TiVMoPt (space group F-43m) by optB88-vdW → volume 14.9 Å³/atom